## ordered Hf₀.₂Ti₀.₈N (R3̄m)
r2SCAN results
formation energy: -1.88 eV/atom